Relaxed structures from a DFT study of the gas-phase ligand exchange Rh(EtCp)(cod) + AlCl3 → Rh(cod)Cl + Al(EtCp)Cl2; cod: 1,5-cyclooctadiene

They can include metastable forms and fragments. Learned potentials proposed many of the starting structures.

The reactants' complex (1 Al, 15 C, 3 Cl, 21 H and 1 Rh atoms, singlet), relaxed in ωB97X-D3(BJ):
41
pbc="F F F"
Rh 0.211 -0.153 -0.329
C -1.83 0.257 2.948
H -2.402 0.862 3.668
H -2.269 0.401 1.948
H -1.965 -0.8 3.226
C -0.355 0.653 2.956
H 0.081 0.477 3.955
H -0.247 1.733 2.763
C 0.482 -0.095 1.959
C 0.329 -1.453 1.561
H -0.441 -2.137 1.914
C 1.358 -1.783 0.642
H 1.52 -2.76 0.189
C 2.278 -0.659 0.555
H 2.999 -0.513 -0.258
C 1.611 0.425 1.269
H 2.01 1.433 1.387
C -0.219 -0.945 -2.247
H 0.465 -1.786 -2.41
C -1.306 -1.177 -1.379
H -1.387 -2.182 -0.949
C -2.599 -0.384 -1.364
H -3.134 -0.649 -0.438
H -3.254 -0.697 -2.198
C -2.355 1.132 -1.387
H -3.188 1.648 -0.886
H -2.346 1.515 -2.419
C -1.047 1.503 -0.697
H -1.152 2.045 0.249
C 0.178 1.664 -1.383
H 0.913 2.337 -0.923
C 0.38 1.438 -2.869
H 1.466 1.418 -3.052
H -0.015 2.293 -3.448
C -0.232 0.113 -3.346
H -1.263 0.259 -3.701
H 0.331 -0.263 -4.214
Al 3.808 -1.203 1.95
Cl 2.883 -1.563 3.817
Cl 5.049 0.513 1.905
Cl 4.654 -2.916 1.038

An intermediate (1 Al, 15 C, 3 Cl, 21 H and 1 Rh atoms, singlet), relaxed in ωB97X-D3(BJ):
41
pbc="F F F"
Rh -0.06 -0.191 -0.285
C -1.82 0.679 2.81
H -2.59 1.213 3.389
H -1.667 1.224 1.863
H -2.209 -0.319 2.555
C -0.508 0.568 3.597
H -0.68 0.009 4.531
H -0.175 1.578 3.895
C 0.59 -0.104 2.817
C 1.167 -1.327 3.047
H 0.913 -2.011 3.859
C 2.103 -1.636 1.962
H 3.036 -2.192 2.133
C 2.124 -0.455 1.118
H 2.842 -0.297 0.314
C 1.185 0.457 1.612
H 1.125 1.511 1.341
C -0.692 -0.871 -2.201
H -0.617 -1.96 -2.127
C -1.768 -0.263 -1.537
H -2.48 -0.932 -1.041
C -2.295 1.131 -1.798
H -2.947 1.401 -0.953
H -2.936 1.137 -2.699
C -1.165 2.162 -1.914
H -1.541 3.157 -1.63
H -0.819 2.256 -2.953
C 0.012 1.805 -1.017
H 0.14 2.462 -0.151
C 1.143 1.09 -1.444
H 2.07 1.272 -0.891
C 1.349 0.482 -2.814
H 2.167 -0.249 -2.724
H 1.691 1.255 -3.527
C 0.097 -0.238 -3.335
H -0.55 0.448 -3.901
H 0.399 -1.027 -4.038
Al 1.161 -3.009 0.818
Cl 1.993 -3.082 -1.144
Cl -0.898 -2.252 0.674
Cl 1.113 -4.886 1.789
